Computed values

TiTaO$_{4}$ (space group I4$_{1}$md, #109)
functional: LAK
largest on-site spin moment: 0.838 Bohr magnetons

NaAlNBr (space group R3m, #160), at 3 GPa
functional: GGA-PBEsol
V/N: 21 Å³ per atom

Mn4HgPb (space group P-6m2), +2.4% biaxial strain in the (10-10) plane
functional: WC
D(E) averaged from about 0.2 eV below to about 0.2 eV above E$_{F}$: 0.917 states/eV per atom
spin polarization P close to the Fermi level: 14.81 %
largest on-site spin moment: 3.475 Bohr magnetons

GaAl2BSb4 (space group Pmm2)
functional: LDA
remark: doubtful: the gap is so narrow that the bands may be inverted
effective mass of electrons: 0.14 m0

Pb$_{5}$SeTe$_{4}$ (space group C2/m, #12)
functional: GGA-PBE
length of lattice vector a: 15.23 Å
lattice constant b: 4.593 Å
cell parameter along the c axis: 11.25 Å
density ρ: 7.877 g/cm³
average nearest-neighbor distance ⟨d$_{NN}$⟩: 3.205 Å
conventional unit-cell parameter β: 119.5 degrees

Fe$_{3}$Cu$_{3}$Sb$_{2}$ (space group P-4m2, #115)
functional: MACE-MPA-0 (machine-learned potential)
bulk elastic modulus: 113 GPa

Al$_{3}$SbAs$_{2}$ (space group P3m1, #156)
functional: SevenNet-0 (machine-learned potential)
lowest ω$_{opt}$(Γ) (< 0 if imaginary): 54.94 cm^-1

Ga$_{2}$AsBi (space group P3m1, #156), [1-100] axis strained uniaxially by -1%
functional: GGA-PBE
calculated E$_{g}$: 0.0 eV

SnGeSe$_{2}$ (space group Pmc2$_{1}$, #26), [100] axis strained uniaxially by +2%
functional: rev-vdW-DF2
V/N: 25 Å³ per atom

Zr2Ti3N5 (space group R-3m), +1% biaxial strain in the (0001) plane, other dimensions held
functional: PET-MAD-S 1.6 (machine-learned potential)
strain energy per atom: 3.408 meV atom⁻¹
average of the two in-plane principal stresses (tension taken as positive): 5.030 GPa

Ga$_{3}$AlAs$_{4}$ (space group P3m1, #156), [0001] axis strained uniaxially by -0.75%
functional: MACE-MPA-0+D3(BJ) (machine-learned potential)
lowest ω$_{opt}$(Γ) (< 0 if imaginary): 50.03 cm^-1

SiGe (space group I-4m2)
functional: LDA
formation enthalpy: 0.3 eV/atom